formula & case & method & remark & electron affinity [eV] \\
\hline
SnSb2Se2Te2 & sheet, +0.8% uniaxial strain along a shortest lattice vector & PBE & doubtful & 4.41 \\